* Mo4Al3 intermetallic (I4/mmm): PET-OMat-S (machine-learned potential) lowest zone-centre optic mode frequency (negative when imaginary) 104.2 cm⁻¹